r2SCAN run on HfSi4C3Ge2 [Cm] finished: density of electronic states g(E) within roughly 0.2 eV on either side of the Fermi level = 0.167 states/eV per atom
PBEsol run on AlLaZnIn2 [I4mm] finished: density of electronic states g(E) within roughly 0.2 eV on either side of the Fermi level = 0.298 states/eV per atom, G_H = 35.03 GPa, Hill Young's modulus E_H = 89.66 GPa, c11 = 96.42 GPa, c12 = 45.32 GPa, c13 = 53.50 GPa
LDA run on CaY2SbN [P4/mmm, tetragonal] finished: density of electronic states g(E) within roughly 0.2 eV on either side of the Fermi level = 0.645 states/eV per atom
r2SCAN run on Sr2CuGa3 [Pmm2, orthorhombic] finished: density of electronic states g(E) within roughly 0.2 eV on either side of the Fermi level = 0.595 states/eV per atom, direction-averaged Drude plasma frequency = 4.316 eV, bulk resistivity × MFP, directional mean = 16.45 10⁻¹⁶ Ω m²
PBEsol run on ScTiCu4GaAl [P4/mmm] finished: density of electronic states g(E) within roughly 0.2 eV on either side of the Fermi level = 0.286 states/eV per atom, G_H = 60.36 GPa, Hill Young's modulus E_H = 157.4 GPa, c11 = 241.2 GPa, c12 = 47.61 GPa, c13 = 111.7 GPa
r2SCAN run on TiNb2 [Fd-3m, cubic] finished: density of electronic states g(E) within roughly 0.2 eV on either side of the Fermi level = 2.003 states/eV per atom, direction-averaged Drude plasma frequency = 4.339 eV, bulk resistivity × MFP, directional mean = 6.834 10⁻¹⁶ Ω m²
r2SCAN+SOC run on Ba2ZrNbO6 [Fm-3m, cubic], external pressure of 4 GPa finished: density of electronic states g(E) within roughly 0.2 eV on either side of the Fermi level = 0.213 states/eV per atom
GW (G0W0 from PBEsol) run on alpha-WC, under +6.75% shear between [0001] and [11-20] finished: density of electronic states g(E) within roughly 0.2 eV on either side of the Fermi level = 0.130 states/eV per atom
WC run on NbW3RuC5 [P3m1, trigonal] finished: density of electronic states g(E) within roughly 0.2 eV on either side of the Fermi level = 0.274 states/eV per atom
r2SCAN run on ZrAlC2 [P4/mmm, tetragonal] finished: density of electronic states g(E) within roughly 0.2 eV on either side of the Fermi level = 0.592 states/eV per atom, mean Fermi velocity ⟨v_F⟩ = 4.689 10⁵ m/s, G_H = 108.6 GPa, Hill Young's modulus E_H = 275.2 GPa, c11 = 359.6 GPa, c12 = 128.2 GPa
HSE06 run on YCo2P2 [I4/mmm, tetragonal], -0.8% (100) biaxial strain finished: density of electronic states g(E) within roughly 0.2 eV on either side of the Fermi level = 0.211 states/eV per atom, spin polarization around the Fermi energy = 10.66 %, highest spin magnetic moment among all atomic sites = 1.035 Bohr magnetons, ΔE vs. the undeformed cell = 2.075 meV atom⁻¹, half-trace of the in-plane stress tensor (compression negative) = -3.074 GPa
HSE06 run on BaPdAlGa [R3m, rhombohedral], in the unit cell of BaPdZnGa finished: density of electronic states g(E) within roughly 0.2 eV on either side of the Fermi level = 0.620 states/eV per atom, mean Fermi velocity ⟨v_F⟩ = 4.288 10⁵ m/s